{"compound": "spinel Cr2HgS4", "method": "r2SCAN", "shear modulus [GPa]": 34.0, "Young's modulus [GPa]": 90.5, "Poisson ratio": 0.33, "density [g/cm³]": 5.27, "hydrostatic bulk modulus [GPa]": 88.6, "universal anisotropy index": 0.62, "lab value": "density = 5.32 g/cm³ (spinel)"}
{"compound": "BaCa14Sr", "space_group": "Amm2, no. 38", "method": "r2SCAN", "nearest neighbours (Ca–Ca) [Å]": 3.91, "nearest neighbours (Sr–Ca) [Å]": 3.99, "nearest neighbours (Ba–Ca) [Å]": 4.00}
{"compound": "Cr2PtRh", "space_group": "I-4m2, no. 119", "method": "r2SCAN", "states at Fermi level with spin-orbit coupling [per eV per atom]": 1.02, "cohesive energy with spin-orbit coupling [eV/atom]": 4.54}
{"compound": "AsLa5NSb2", "space_group": "P4/mmm, no. 123", "method": "r2SCAN+rVV10", "electrons per atom (filled shells, La 5d)": 1.9, "band centre from the Fermi level (filled shells, La 5d) [eV]": -2.26, "electrons per atom (filled shells, La 4f)": 0.2, "band centre from the Fermi level (filled shells, La 4f) [eV]": -2.07, "electrons per atom (filled shells, Sb 5s)": 1.5, "band centre from the Fermi level (filled shells, Sb 5s) [eV]": -9.36}
{"compound": "Cl3I2Np", "space_group": "Imm2, no. 44", "method": "r2SCAN+rVV10", "hole mass (along b) [m_e]": 0.74, "hole mass (along c) [m_e]": 20}
{"compound": "Al15AuLa5Pt4", "space_group": "I4mm, no. 107", "method": "r2SCAN", "computed band gap with spin-orbit coupling [eV]": 0.00}
{"compound": "CsSm(SeO3)2", "space_group": "C2/c", "method": "r2SCAN", "electron density of states mass [m_e]": 5.2, "effective density of conduction states at 300 K [per cm³]": 2.9e+20, "distance to the next conduction band [eV]": 0.10, "hole mass [m_e]": 3.5, "hole density of states mass [m_e]": 5.4, "effective density of valence states at 300 K [per cm³]": 3.2e+20}
{"compound": "CrGeRuV", "space_group": "F-43m, no. 216", "method": "r2SCAN", "plasma frequency [eV]": 3.32, "rms Fermi velocity [×10⁵ m/s]": 3.60, "resistivity times mean free path [×10⁻¹⁶ Ω m²]": 16.9, "spin polarisation of current [%]": -99}
{"compound": "Ni5Si", "space_group": "Amm2, no. 38", "method": "r2SCAN", "mean Bader charge (Ni) [e]": -0.08, "mean Bader charge (Si) [e]": 0.41}
{"compound": "Ga2Ni2Y", "space_group": "I4/mmm, no. 139", "method": "r2SCAN", "nearest neighbours (Ni–Ni) [Å]": 2.30, "nearest neighbours (Ni–Ga) [Å]": 2.40, "nearest neighbours (Y–Ni) [Å]": 3.07}
{"compound": "Al3Bi5Br12", "space_group": "R-3c, no. 167", "method": "r2SCAN+rVV10", "mean electron mass [electron masses]": 3.90}
{"compound": "HKO", "space_group": "Cmc21, no. 36", "method": "r2SCAN", "hole mass (along a) [m_e]": 1.5, "hole mass (along c) [m_e]": 2.7}
{"compound": "CaPdZn2Ga", "space_group": "Imm2", "method": "r2SCAN", "plasma frequency [eV]": 6.04, "rms Fermi velocity [×10⁵ m/s]": 7.95, "resistivity times mean free path [×10⁻¹⁶ Ω m²]": 11.4, "lowest plasma frequency [eV]": 5.47, "highest plasma frequency [eV]": 6.46, "resistivity times mean free path along best axis [×10⁻¹⁶ Ω m²]": 9.95}
{"compound": "Br6CaKSc", "space_group": "P-31c, no. 163", "method": "r2SCAN+rVV10", "hole mass (in the ab plane) [m_e]": 16, "hole mass (along c) [m_e]": 1.6}
{"compound": "Al2C3Ti5", "space_group": "R-3m, no. 166", "method": "r2SCAN", "unscreened plasma energy of free electrons [eV]": 3.48, "least unscreened plasma energy over polarisations [eV]": 1.57, "lowest plasmon [eV]": 16.71, "sunlight absorbed by an opaque piece [%]": 49, "daylight through a 10 nm film [%]": 27, "width of hyperbolic range [eV]": 0.00}
{"compound": "Ag2AlBS4", "space_group": "I-4, no. 82", "method": "r2SCAN", "gap slope with pressure [meV/GPa]": 51.9, "computed gap slope with log volume [eV]": -4.31, "computed least direct gap slope with log volume [eV]": -4.05, "hydrostatic bulk modulus [GPa]": 82.9}